First-principles data

Formula	Symmetry	Method	Mean imaginary dielectric constant ε₂ due to interband transitions at wavelengths of 800 to 2500 nm
LaTiAs₂	R3̄m	r2SCAN	16